formula & space group & case & theory & result \\
\hline
rhombohedral BaCeO3 & R-3c & (11-20) surface, 9.4 Å film & MACE-MPA-0 (machine-learned potential) & surface formation energy 0.71 J/m2 \\
Mg$_{2}$TaPd$_{9}$ & No. 123 & substitutional indium impurity at the magnesium site (In$_{Mg}$), site fraction 1/8 & HSE06 & energy of substitution -0.21 eV \\
hP12-tungsten diboride & No. 194 & - & WC & near-Fermi-level density of states (DOS, window half-width ≈ 0.4 eV) 0.266 states/eV per atom \\
GdNi$_{4}$As$_{2}$ & No. 136 & - & MS1 & near-Fermi-level density of states (DOS, window half-width ≈ 0.4 eV) 0.742 states/eV per atom; spin polarization ratio near the Fermi energy -6.76 %; highest spin moment of any atom 6.882 μ_B \\
Mg2Zn4Se4TeS & Cm & - & r2SCAN & formation energy -0.99 eV per atom \\
MgCd2STe2 & P3m1 & - & HSE06 & a 4.452 Å; lattice parameter c 10.95 Å; mass per unit volume 4.740 g cm⁻³; mean nearest-neighbor separation 2.674 Å; minimum nearest-neighbour distance 2.541 Å \\
Ag$_{2}$BiO$_{3}$ & No. 34 & - & GW (G₀W₀@PBE) & theoretical energy separation between the highest filled and lowest empty states 1.118 eV \\
HfZrMoS6 & P312 & - & rev-vdW-DF2 & near-Fermi-level density of states (DOS, window half-width ≈ 0.4 eV) 0.613 states/eV per atom; arithmetic mean of the Voigt and Reuss shear moduli 30.35 GPa; Young's modulus (Voigt–Reuss–Hill average) 73.56 GPa; Poisson's ratio (Voigt–Reuss–Hill average) 0.212 \\